DFT results

Task: estimate the HSE06 result for neutral Y_i in monoclinic Y2Cu2Ga (C2/m) (35-atom supercell, referenced to the pure elements) (remark: doubtful: it includes the strain energy of another functional's geometry).
Answer: formation energy E_f 3.40 eV

Q: What does OFR2 give for a neutral Ta interstitial in Sr2TaNbO6 (P4/mmm) (30-atom cell, from the pure elements) (remark: doubtful: it includes the strain energy of another functional's geometry)?
A: The formation energy E_f is 7.32 eV.

Q: What does vdW-DF2 give for neutral V_Al (10-fold site) in trigonal CoAl6Ge2 (P31m) (27-atom supercell, referenced to the pure elements) (remark: doubtful: it includes the strain energy of another functional's geometry)?
A: The formation energy E_f is 0.20 eV.

Task: estimate the PBEsol result for a neutral F vacancy (site 3 of 3) in MgCoF5 (C2/c) (28-atom cell, from the pure elements) (remark: not the ground state).
Answer: formation energy E_f 2.41 eV

Task: estimate the r²SCAN+D3(BJ) result for neutral V_O (site 2 of 6) in rhombohedral Cd3InAlO6 (R3m) (33-atom supercell, referenced to the pure elements) (remark: doubtful: it includes the strain energy of another functional's geometry).
Answer: formation energy E_f 2.65 eV

Task: estimate the SevenNet-0 (machine-learned potential) result for neutral V_Cd in orthorhombic CsK2CdF5 (Immm) (36-atom supercell, referenced to the pure elements).
Answer: formation energy E_f 6.11 eV

Task: estimate the PET-OMat-S (machine-learned potential) result for neutral V_Pt (site 4 of 4) in triclinic Pt8PdAl2 (P-1) (33-atom supercell, referenced to the pure elements).
Answer: formation energy E_f 1.25 eV

Q: What does LDA give for neutral V_O (site 6 of 6) in triclinic KZnB3O6 (P-1) (44-atom supercell, referenced to the pure elements) (remark: doubtful: it includes the strain energy of another functional's geometry)?
A: The formation energy E_f is 6.47 eV.

Task: estimate the SevenNet-l3i5 (machine-learned potential) result for a neutral Ti-on-In antisite in TiRuRhIn (F-43m) (32-atom cell, from the pure elements).
Answer: formation energy E_f -1.39 eV

Q: What does PBEsol give for neutral V_Se (next to 1 Hg and 3 Zn) in monoclinic HgZn4Se2Te3 (Cm) (30-atom supercell, referenced to the pure elements)?
A: The formation energy E_f is 1.70 eV.

Task: estimate the PET-OMat-S (machine-learned potential) result for neutral H_i in tetragonal Ti2Ge (P4/nmm) (Ti-rich limit, 24-atom supercell).
Answer: formation energy E_f -0.65 eV

Task: estimate the HSE06 result for neutral Ni_Mn in monoclinic Ac2MnNiO6 (C2/m) (40-atom supercell, referenced to the pure elements) (remark: doubtful: it includes the strain energy of another functional's geometry).
Answer: formation energy E_f 3.25 eV

Task: estimate the PET-OMat-S (machine-learned potential) result for neutral V_Pd (next to 2 Au, 2 Fe and 8 Pd) in orthorhombic Fe2Pd6Au (Fmmm) (27-atom supercell, referenced to the pure elements).
Answer: formation energy E_f 1.38 eV

Q: What does HSE06 give for neutral H_i in cubic Ti3Zn2N (P4132) (24-atom supercell, referenced to the pure elements) (remark: doubtful: it includes the strain energy of another functional's geometry)?
A: The formation energy E_f is -0.45 eV.

Q: What does r2SCAN give for neutral V_As in orthorhombic Al4P3As (Amm2) (32-atom supercell, referenced to the pure elements)?
A: The formation energy E_f is 4.48 eV.

Task: estimate the optPBE-vdW result for neutral V_Sn in tetragonal Sr2Cu4SnGe3 (P-4m2) (40-atom supercell, referenced to the pure elements) (remark: doubtful: it includes the strain energy of another functional's geometry).
Answer: formation energy E_f 0.77 eV

Q: What does r²SCAN+rVV10 give for neutral V_Mo (next to 6 Mo and 2 Ti) in orthorhombic TiMo3 (Cmmm) (Mo-rich limit, 36-atom supercell)?
A: The formation energy E_f is 3.66 eV.

Task: estimate the PET-OMat-S (machine-learned potential) result for neutral V_Se (site 4 of 6) in monoclinic Mg3Cd5Se8 (Pm) (32-atom supercell, referenced to the pure elements).
Answer: formation energy E_f 3.07 eV

Q: What does HSE06 give for a neutral Ag vacancy (site 5 of 7) in Au3Ag7In2 (P3m1) (48-atom cell, from the pure elements) (remark: doubtful: it includes the strain energy of another functional's geometry)?
A: The formation energy E_f is 0.74 eV.

Q: What does PBEsol+D3(BJ) give for neutral V_In (next to 2 N and 2 P) in monoclinic In2Al2N3P (Pm) (-2.4% biaxial epitaxial strain on (001) (ordered-phase indexing), 32-atom simulation cell, elemental phases as reference) (remark: doubtful: it includes the strain energy of another functional's geometry)?
A: The formation energy E_f is -0.74 eV.

Task: estimate the PET-MAD-S 1.6 (machine-learned potential) result for neutral La_i in hexagonal CaLaNi4Ge2 (P-6m2) (32-atom supercell, referenced to the pure elements).
Answer: formation energy E_f 1.32 eV

Task: estimate the PBEsol result for neutral Al_Hf in rhombohedral Hf2IrAl3 (R-3m) (24-atom supercell, referenced to the pure elements).
Answer: formation energy E_f 1.20 eV

Q: What does r2SCAN give for neutral V_In (next to 1 As and 3 Sb) in rhombohedral In3Al4AsSb6 (R3m) (42-atom supercell, referenced to the pure elements)?
A: The formation energy E_f is 2.38 eV.

Q: What does PBEsol give for neutral H_i in trigonal Y3PdIn2Al3 (P31m) (27-atom supercell, referenced to the pure elements)?
A: The formation energy E_f is -0.12 eV.

Q: What does LDA give for a neutral Ti vacancy (site 1 of 3) in Ti5N2 (P-1) (28-atom cell, N-rich) (remark: doubtful: it includes the strain energy of another functional's geometry)?
A: The formation energy E_f is 2.21 eV.

Task: estimate the r2SCAN result for a neutral Pd vacancy in CsCl-type CaPd (Pm-3m) (32-atom cell, Ca-rich).
Answer: formation energy E_f -0.26 eV

Task: estimate the r²SCAN+rVV10+SOC result for a neutral Zr vacancy (15-fold site) in Zr3Pd2Zn7 (C2/m) (36-atom cell, from the pure elements) (remark: doubtful: it includes the strain energy of another functional's geometry).
Answer: formation energy E_f 1.60 eV

Task: estimate the PET-OMat-S (machine-learned potential) result for neutral V_Fe (site 2 of 3) in rhombohedral Fe5Al2 (R-3m) (Fe-rich limit, 28-atom supercell).
Answer: formation energy E_f 1.68 eV

Q: What does TM give for neutral V_Sc in orthorhombic MgSc2In (Pmmm) (32-atom supercell, referenced to the pure elements) (remark: doubtful: it includes the strain energy of another functional's geometry)?
A: The formation energy E_f is 2.02 eV.

Task: estimate the PBEsol result for neutral V_As (site 1 of 3) in trigonal Ga5AlAs6 (P31m) (36-atom supercell, referenced to the pure elements).
Answer: formation energy E_f 3.19 eV

Task: estimate the r²SCAN+D3(BJ)-ATM result for neutral Ga_Cu in orthorhombic Au4CuGa2 (Pbam) (28-atom supercell, referenced to the pure elements).
Answer: formation energy E_f -0.13 eV

Task: estimate the PBEsol result for neutral Au_As in hexagonal Sr2Au2PAs (P-6m2) (24-atom supercell, referenced to the pure elements).
Answer: formation energy E_f 1.27 eV